Calculated properties

Q: What does PBE give for ordered Al0.75Sc0.25N (P-43m)?
A: The volume is 12 Å³/atom.